Calculated properties

* otherwise H-covered diamond(001)-2×1, reaction NH2* → NH* + H* (decomposition of an adsorbed fragment; the group's H moves to a surface C atom that is bonded to its site) at the two atoms of one dimer (C-NH2 and bare C), 1.01 nm² cell: r²SCAN+rVV10 length of the new H-C bond in the product 1.09 Å